DFT (r2SCAN) gives C₂GeTi₃ MAX phase (non-spin-polarized) a volume per atom of 12.3 Å³ per atom.